Calculated properties

With PBE, we obtain for Ta4MnS8 in P63/mmc (-1.2% biaxial strain parallel to (0001)) a total magnetic moment per atom of 0.30 μ_B/atom. Calculations on NiAl2 in P-3m1 (+0.5% biaxial strain in the (0001) plane) with MS2 (remark: doubtful) yield an average electron speed at the Fermi level of 5.849 10⁵ m/s. Calculations on MgAl2O4 in Fd-3m (using the MgRh2O4 cell parameters) with MACE-MPA-0 (machine-learned potential) yield a compression modulus of 84 GPa. When unstrained MgAl2O4 (spinel, Fd-3m) is measured, the bulk modulus is 202 GPa. With PBE, we obtain for Cs2Mg2SbBi in P4mm an E_form of -0.53 eV per atom. Calculations on Cu3Au-type PdAu3 (+3% [001] uniaxial strain) with PET-OMat-S (machine-learned potential) yield an average volume per atom of 17.3 A^3/atom. Calculations on Mg2AsI in R3m with MACE-MPA-0 (machine-learned potential) yield an average volume per atom of 32.2 A^3/atom. With PET-OMAD-S (machine-learned potential), we obtain for Nb2Mo4IrPt in Pm a G_H of 90.37 GPa, a VRH Young's modulus of 241.8 GPa, a Poisson's ratio (Voigt–Reuss–Hill average) of 0.338, a longitudinal sound speed in the polycrystalline material of 5.399 km s⁻¹, an aggregate shear-wave velocity V_S of 2.671 km s⁻¹ and a Debye temperature (elastic) of 356.7 K. Calculations on BeCe2As2Te in P-6m2 with SevenNet-l3i5 (machine-learned potential) (remark: doubtful: it relaxed to a cell whose proportions differ from the given one's by over 8%) yield a frequency of the lowest Γ-point optical mode (negative values denote imaginary frequencies) of -111.6 cm⁻¹. With PBE, we obtain for CaMg2 in I4/mmm an electronic density of states near the Fermi level (within about 0.2 eV) of 0.550 states/eV per atom. With PBE, we obtain for Cr2HfZrN4 in P2/m a calculated band-gap energy of 0.00 eV. With r2SCAN, we obtain for La2ScAlO6 in P4/mmm (pressurized to 5 GPa) a frequency of the lowest Γ-point optical mode (negative values denote imaginary frequencies) of -95.75 cm⁻¹. With PBEsol, we obtain for GaAlN2 in P3m1 an electron effective mass of 0.23 m_0. With MACE-MPA-0 (machine-learned potential), we obtain for Sr2TiSnO6 in Fm-3m an average volume per atom of 13.0 A^3/atom. Calculations on Hg3Zn3STe5 in P3m1 with HSE06 yield a calculated band-gap energy of 0.48 eV. With PBE+U, we obtain for PbCoBO4 in Pnma an average volume per atom of 11.6 A^3/atom. Calculations on Ge3Si3N8 in R3 with PBE yield an elastic tensor component C33 of 451.8 GPa, an elastic tensor component C44 of 107.0 GPa, a Poisson's ratio (Voigt–Reuss–Hill average) of 0.264, an empirical Vickers hardness estimate of 18.44 GPa, a longitudinal sound speed in the polycrystalline material of 9.083 km s⁻¹ and an aggregate shear-wave velocity V_S of 5.146 km s⁻¹.